{"compound": "BaLaAgTe2S", "space_group": "Cmcm", "system": "at 300 K", "method": "r²SCAN+rVV10", "upper cut-off frequency enclosing 50% of the integrated spectral thermal conductivity κ(ω) for 100 nm grains [cm-1]": 42, "upper cut-off frequency enclosing 90% of the integrated spectral thermal conductivity κ(ω) for 100 nm grains [cm-1]": 101}
{"compound": "K3CeY2Se6", "space_group": "C2/m", "system": "at 600 K", "method": "r²SCAN+rVV10", "upper cut-off frequency enclosing 50% of the integrated spectral thermal conductivity κ(ω) for 100 nm grains [cm-1]": 66, "upper cut-off frequency enclosing 90% of the integrated spectral thermal conductivity κ(ω) for 100 nm grains [cm-1]": 131}
{"compound": "SrNi(SeO4)2", "space_group": "R-3", "system": "at 300 K", "method": "r²SCAN+U", "upper cut-off frequency enclosing 50% of the integrated spectral thermal conductivity κ(ω) for 100 nm grains [cm-1]": 65, "upper cut-off frequency enclosing 90% of the integrated spectral thermal conductivity κ(ω) for 100 nm grains [cm-1]": 221}
{"compound": "RuPS", "space_group": "P2_1/c", "system": "at 300 K", "method": "DFT (r2SCAN)", "upper cut-off frequency enclosing 50% of the integrated spectral thermal conductivity κ(ω) for 100 nm grains [cm-1]": 145, "upper cut-off frequency enclosing 90% of the integrated spectral thermal conductivity κ(ω) for 100 nm grains [cm-1]": 263}
{"compound": "wollastonite-2M (monocalcium silicate)", "system": "at 300 K", "method": "DFT (r2SCAN)", "upper cut-off frequency enclosing 50% of the integrated spectral thermal conductivity κ(ω) for 100 nm grains [cm-1]": 76, "upper cut-off frequency enclosing 90% of the integrated spectral thermal conductivity κ(ω) for 100 nm grains [cm-1]": 280}
{"compound": "BaRhAsO6", "space_group": "P312", "system": "at 300 K", "method": "DFT (r2SCAN)", "upper cut-off frequency enclosing 50% of the integrated spectral thermal conductivity κ(ω) for 100 nm grains [cm-1]": 79, "upper cut-off frequency enclosing 90% of the integrated spectral thermal conductivity κ(ω) for 100 nm grains [cm-1]": 230}
{"compound": "zircon-type calcium chromate(VI)", "system": "at 300 K", "method": "DFT (r2SCAN)", "upper cut-off frequency enclosing 50% of the integrated spectral thermal conductivity κ(ω) for 100 nm grains [cm-1]": 84, "upper cut-off frequency enclosing 90% of the integrated spectral thermal conductivity κ(ω) for 100 nm grains [cm-1]": 201}
{"compound": "SnGeMoO6", "space_group": "P4_2nm", "system": "at 600 K", "method": "DFT (r2SCAN)", "upper cut-off frequency enclosing 50% of the integrated spectral thermal conductivity κ(ω) for 100 nm grains [cm-1]": 105, "upper cut-off frequency enclosing 90% of the integrated spectral thermal conductivity κ(ω) for 100 nm grains [cm-1]": 270}
{"compound": "KBO2", "space_group": "R-3c", "system": "at 300 K", "method": "DFT (r2SCAN)", "upper cut-off frequency enclosing 50% of the integrated spectral thermal conductivity κ(ω) for 100 nm grains [cm-1]": 56, "upper cut-off frequency enclosing 90% of the integrated spectral thermal conductivity κ(ω) for 100 nm grains [cm-1]": 148}
{"compound": "K2ZnSi2O6", "space_group": "C222_1", "system": "at 600 K", "method": "DFT (r2SCAN)", "upper cut-off frequency enclosing 50% of the integrated spectral thermal conductivity κ(ω) for 100 nm grains [cm-1]": 77, "upper cut-off frequency enclosing 90% of the integrated spectral thermal conductivity κ(ω) for 100 nm grains [cm-1]": 685}
{"compound": "RbGdSe2", "space_group": "R-3m", "system": "at 300 K", "method": "r²SCAN+rVV10", "upper cut-off frequency enclosing 50% of the integrated spectral thermal conductivity κ(ω) for 100 nm grains [cm-1]": 59, "upper cut-off frequency enclosing 90% of the integrated spectral thermal conductivity κ(ω) for 100 nm grains [cm-1]": 130}
{"compound": "Ca3MgSn2", "space_group": "Ibam", "system": "at 600 K", "method": "DFT (r2SCAN)", "upper cut-off frequency enclosing 50% of the integrated spectral thermal conductivity κ(ω) for 100 nm grains [cm-1]": 49, "upper cut-off frequency enclosing 90% of the integrated spectral thermal conductivity κ(ω) for 100 nm grains [cm-1]": 197}
{"compound": "Al2SnO4F2", "space_group": "Pnma", "system": "at 300 K", "method": "DFT (r2SCAN)", "upper cut-off frequency enclosing 50% of the integrated spectral thermal conductivity κ(ω) for 100 nm grains [cm-1]": 91, "upper cut-off frequency enclosing 90% of the integrated spectral thermal conductivity κ(ω) for 100 nm grains [cm-1]": 322}
{"compound": "Zn2(BO3)(OH)", "space_group": "P21", "system": "at 300 K", "method": "DFT (r2SCAN)", "upper cut-off frequency enclosing 50% of the integrated spectral thermal conductivity κ(ω) for 100 nm grains [cm-1]": 52, "upper cut-off frequency enclosing 90% of the integrated spectral thermal conductivity κ(ω) for 100 nm grains [cm-1]": 110}
{"compound": "Ni5(SeO3)4Br2", "space_group": "P-1", "system": "at 300 K", "method": "r²SCAN+U", "upper cut-off frequency enclosing 50% of the integrated spectral thermal conductivity κ(ω) for 100 nm grains [cm-1]": 49, "upper cut-off frequency enclosing 90% of the integrated spectral thermal conductivity κ(ω) for 100 nm grains [cm-1]": 205}
{"compound": "Ca6PtO8", "space_group": "Fm-3m", "system": "at 600 K", "method": "DFT (r2SCAN)", "upper cut-off frequency enclosing 50% of the integrated spectral thermal conductivity κ(ω) for 100 nm grains [cm-1]": 96, "upper cut-off frequency enclosing 90% of the integrated spectral thermal conductivity κ(ω) for 100 nm grains [cm-1]": 274}
{"compound": "MnAlSi", "space_group": "Pnma", "system": "at 300 K", "method": "DFT (r2SCAN)", "upper cut-off frequency enclosing 50% of the integrated spectral thermal conductivity κ(ω) for 100 nm grains [cm-1]": 184, "upper cut-off frequency enclosing 90% of the integrated spectral thermal conductivity κ(ω) for 100 nm grains [cm-1]": 329}
{"compound": "InV(PO4)2", "space_group": "C2/m", "system": "at 300 K", "method": "r²SCAN+U", "upper cut-off frequency enclosing 50% of the integrated spectral thermal conductivity κ(ω) for 100 nm grains [cm-1]": 108, "upper cut-off frequency enclosing 90% of the integrated spectral thermal conductivity κ(ω) for 100 nm grains [cm-1]": 264}
{"compound": "AgZn2GaS4", "space_group": "I-42m", "system": "at 600 K", "method": "DFT (r2SCAN)", "upper cut-off frequency enclosing 50% of the integrated spectral thermal conductivity κ(ω) for 100 nm grains [cm-1]": 46, "upper cut-off frequency enclosing 90% of the integrated spectral thermal conductivity κ(ω) for 100 nm grains [cm-1]": 130}
{"compound": "MgCdGe2P4", "space_group": "I-4", "system": "at 300 K", "method": "DFT (r2SCAN)", "upper cut-off frequency enclosing 50% of the integrated spectral thermal conductivity κ(ω) for 100 nm grains [cm-1]": 63, "upper cut-off frequency enclosing 90% of the integrated spectral thermal conductivity κ(ω) for 100 nm grains [cm-1]": 164}
{"compound": "Ba2YFeO6", "space_group": "Fm-3m", "system": "at 600 K", "method": "r²SCAN+U", "upper cut-off frequency enclosing 50% of the integrated spectral thermal conductivity κ(ω) for 100 nm grains [cm-1]": 86, "upper cut-off frequency enclosing 90% of the integrated spectral thermal conductivity κ(ω) for 100 nm grains [cm-1]": 269}
{"compound": "europium stannate pyrochlore", "system": "at 300 K", "method": "DFT (r2SCAN)", "upper cut-off frequency enclosing 50% of the integrated spectral thermal conductivity κ(ω) for 100 nm grains [cm-1]": 71, "upper cut-off frequency enclosing 90% of the integrated spectral thermal conductivity κ(ω) for 100 nm grains [cm-1]": 219}
{"compound": "Al2Se2S", "space_group": "I41md", "system": "at 300 K", "method": "r²SCAN+rVV10", "upper cut-off frequency enclosing 50% of the integrated spectral thermal conductivity κ(ω) for 100 nm grains [cm-1]": 44, "upper cut-off frequency enclosing 90% of the integrated spectral thermal conductivity κ(ω) for 100 nm grains [cm-1]": 168}
{"compound": "FeRuTe4", "space_group": "P2/m", "system": "at 300 K", "method": "DFT (r2SCAN)", "upper cut-off frequency enclosing 50% of the integrated spectral thermal conductivity κ(ω) for 100 nm grains [cm-1]": 89, "upper cut-off frequency enclosing 90% of the integrated spectral thermal conductivity κ(ω) for 100 nm grains [cm-1]": 155}
{"compound": "Cr3C2", "space_group": "Pnma", "system": "at 600 K", "method": "DFT (r2SCAN)", "upper cut-off frequency enclosing 50% of the integrated spectral thermal conductivity κ(ω) for 100 nm grains [cm-1]": 148, "upper cut-off frequency enclosing 90% of the integrated spectral thermal conductivity κ(ω) for 100 nm grains [cm-1]": 286}
{"compound": "samarium oxide fluoride", "space_group": "R-3m", "system": "at 600 K", "method": "DFT (r2SCAN)", "upper cut-off frequency enclosing 50% of the integrated spectral thermal conductivity κ(ω) for 100 nm grains [cm-1]": 88, "upper cut-off frequency enclosing 90% of the integrated spectral thermal conductivity κ(ω) for 100 nm grains [cm-1]": 230}
{"compound": "RbV(SO4)2", "space_group": "R-3", "system": "at 300 K", "method": "r²SCAN+U", "upper cut-off frequency enclosing 50% of the integrated spectral thermal conductivity κ(ω) for 100 nm grains [cm-1]": 76, "upper cut-off frequency enclosing 90% of the integrated spectral thermal conductivity κ(ω) for 100 nm grains [cm-1]": 340}
{"compound": "potassium chromium disulfide", "space_group": "R-3m", "system": "at 600 K", "method": "DFT (r2SCAN)", "upper cut-off frequency enclosing 50% of the integrated spectral thermal conductivity κ(ω) for 100 nm grains [cm-1]": 104, "upper cut-off frequency enclosing 90% of the integrated spectral thermal conductivity κ(ω) for 100 nm grains [cm-1]": 222}
{"compound": "Ce3AgGeS7", "space_group": "P6_3", "system": "at 300 K", "method": "DFT (r2SCAN)", "upper cut-off frequency enclosing 50% of the integrated spectral thermal conductivity κ(ω) for 100 nm grains [cm-1]": 46, "upper cut-off frequency enclosing 90% of the integrated spectral thermal conductivity κ(ω) for 100 nm grains [cm-1]": 97}
{"compound": "Al4VO7", "space_group": "Cmcm", "system": "at 600 K", "method": "r²SCAN+U", "upper cut-off frequency enclosing 50% of the integrated spectral thermal conductivity κ(ω) for 100 nm grains [cm-1]": 117, "upper cut-off frequency enclosing 90% of the integrated spectral thermal conductivity κ(ω) for 100 nm grains [cm-1]": 431}
{"compound": "Sr2CuO2Br2", "space_group": "I4/mmm", "system": "at 300 K", "method": "r²SCAN+rVV10", "upper cut-off frequency enclosing 50% of the integrated spectral thermal conductivity κ(ω) for 100 nm grains [cm-1]": 82, "upper cut-off frequency enclosing 90% of the integrated spectral thermal conductivity κ(ω) for 100 nm grains [cm-1]": 243}
{"compound": "distrontium rhodate", "space_group": "I4_1/acd", "system": "at 300 K", "method": "DFT (r2SCAN)", "upper cut-off frequency enclosing 50% of the integrated spectral thermal conductivity κ(ω) for 100 nm grains [cm-1]": 71, "upper cut-off frequency enclosing 90% of the integrated spectral thermal conductivity κ(ω) for 100 nm grains [cm-1]": 239}